{"compound": "(111)-oriented SmGdCrNiSi4 surface", "space_group": "Pmmn", "method": "r2SCAN meta-GGA", "surface energy σ [J/m2]": 1.53}
{"compound": "Na3V5O12", "space_group": "P-1", "method": "r²SCAN+U", "volume per atom [Å³ per atom]": 11.8}
{"compound": "Cd2Ti4N3", "space_group": "P-3m1", "method": "r2SCAN meta-GGA", "net magnetization [Bohr magnetons per atom]": 0.00}
{"compound": "BaFeInO4", "space_group": "Pc", "method": "r²SCAN+U", "formation enthalpy [eV per atom]": -2.18}
{"compound": "Mn2Ga", "space_group": "I4/mmm", "method": "r2SCAN meta-GGA", "mass per unit volume [g/cm³]": 6.85, "signed distance to the hull of all other phases (positive above) [meV per atom]": 51, "E_coh [eV per atom]": 3.24, "electronic DOS g(E_F) [per eV per atom]": 0.81}
{"compound": "(051)-oriented MnAl2 surface", "space_group": "Immm", "method": "r2SCAN meta-GGA", "surface energy σ [J/m2]": 1.37}
{"compound": "GaSiO2(BO3)", "space_group": "P-1", "method": "r2SCAN meta-GGA", "mass per unit volume [g/cm³]": 3.35, "signed distance to the hull of all other phases (positive above) [meV per atom]": 56, "E_coh [eV per atom]": 6.03}
{"compound": "TiIn", "space_group": "P4/mmm", "method": "DFT (PBEsol)", "net magnetization [Bohr magnetons per atom]": 0.00}
{"compound": "InZr2TiN5", "space_group": "P6_3/mmc", "method": "r2SCAN meta-GGA", "calculated bandgap [eV]": 0.00}
{"compound": "MgNiTi4N6", "space_group": "C2/m", "method": "r2SCAN meta-GGA", "formation enthalpy [eV per atom]": -1.46}
{"compound": "(110)-oriented MgZrCu4 surface", "space_group": "F-43m", "method": "r2SCAN meta-GGA", "surface energy σ [J/m2]": 1.72}
{"compound": "Mn2Co4SiAs", "space_group": "P4/mmm", "method": "r2SCAN meta-GGA", "maximum on-site magnetic moment [Bohr magnetons]": 3.35, "magnetisation μ_0M [T]": 1.42, "spin polarization ratio at the Fermi energy (absolute value) [%]": 100, "energy gain of the FM state over the most stable alternative spin configuration [meV per magnetic atom]": 207}
{"compound": "Cr2TiNb16VO14", "space_group": "P4/mmm", "method": "DFT (PBEsol)", "K_0 [GPa]": 243}
{"compound": "Na3Mn2P3", "space_group": "R-3m", "method": "r2SCAN meta-GGA", "maximum on-site magnetic moment [Bohr magnetons]": 3.56, "magnetisation μ_0M [T]": 0.00, "spin polarization ratio at the Fermi energy (absolute value) [%]": 0.00, "energy gain of the FM state over the most stable alternative spin configuration [meV per magnetic atom]": -43}
{"compound": "ScAlP2", "space_group": "Pmn2_1", "method": "r²SCAN+rVV10", "formation enthalpy [eV per atom]": -1.01}
{"compound": "LaAuRuO4", "space_group": "Pmc21", "method": "r2SCAN meta-GGA", "mass per unit volume [g/cm³]": 8.15, "signed distance to the hull of all other phases (positive above) [meV per atom]": 103, "E_coh [eV per atom]": 5.42}
{"compound": "CaMn4C3", "space_group": "P4/mmm", "method": "DFT (PBEsol)", "maximum on-site magnetic moment [Bohr magnetons]": 0.57, "magnetisation μ_0M [T]": 0.00, "spin polarization ratio at the Fermi energy (absolute value) [%]": 0.00, "energy gain of the FM state over the most stable alternative spin configuration [meV per magnetic atom]": -40}
{"compound": "Ru3Ge", "space_group": "P21", "method": "r2SCAN meta-GGA", "formation enthalpy [eV per atom]": -0.10}
{"compound": "Zn2BeO3", "space_group": "P2_1/c", "method": "r2SCAN meta-GGA", "volume per atom [Å³ per atom]": 10.2}
{"compound": "B5C2", "space_group": "P2_1/c", "method": "r²SCAN, from the elastic constants", "longitudinal elastic wave velocity of the polycrystalline aggregate [km/s]": 15.11, "polycrystalline transverse sound velocity [km/s]": 9.78, "Debye characteristic temperature from elastic data [K]": 1659}
{"compound": "K2Ti5Se8", "space_group": "Pm", "method": "r2SCAN meta-GGA", "calculated bandgap [eV]": 0.00}
{"compound": "Zr2PON", "space_group": "Pnnm", "method": "r²SCAN+rVV10", "volume per atom [Å³ per atom]": 14.4}
{"compound": "Sr4Ca2PbSnO2", "space_group": "P4/mmm", "method": "r2SCAN meta-GGA", "modulus of rigidity [GPa]": 42, "E-modulus [GPa]": 98}
{"compound": "Co8Al", "space_group": "I4/mmm", "system": "double counting: fixed, bands: r2scan, kelvin: 600", "method": "r²SCAN+DMFT at 600 K with a fixed double counting, paramagnetic", "DMFT gap in the paramagnetic phase [eV]": 0.0, "max. long-lived local moment m_z (DMFT, PM phase) [Bohr magnetons]": 0.56, "largest instantaneous local magnetic moment along one axis from DMFT [Bohr magnetons]": 1.52}
{"compound": "Ag2CoGe2Te5", "space_group": "P2_1/c", "method": "r²SCAN+rVV10", "volume per atom [Å³ per atom]": 24.7}
{"compound": "Mg3Sb2As4", "space_group": "C2/c", "method": "r²SCAN+rVV10", "net magnetization [Bohr magnetons per atom]": 0.00}
{"compound": "(10-1)-oriented C5H5N3S3 surface", "space_group": "C2/c", "method": "r²SCAN+rVV10", "surface energy σ [J/m2]": 0.13}
{"compound": "Y3GaO6", "space_group": "Pm", "system": "no spin", "method": "r²SCAN+U", "formation enthalpy [eV per atom]": -3.46}
{"compound": "Ta4C3", "space_group": "P4_122", "method": "r2SCAN meta-GGA", "mass per unit volume [g/cm³]": 14.51, "signed distance to the hull of all other phases (positive above) [meV per atom]": 34, "E_coh [eV per atom]": 8.49, "electronic DOS g(E_F) [per eV per atom]": 0.35}
{"compound": "LaV3SiBi", "space_group": "R-3m", "method": "r2SCAN meta-GGA", "volume per atom [Å³ per atom]": 21.1}
{"compound": "Ca3Zn3Sc2S9", "space_group": "C2/c", "method": "r2SCAN meta-GGA", "formation enthalpy [eV per atom]": -1.74}
{"compound": "Mg7FeV6O14", "space_group": "P-1", "method": "r²SCAN+U", "mass per unit volume [g/cm³]": 4.63, "signed distance to the hull of all other phases (positive above) [meV per atom]": 49}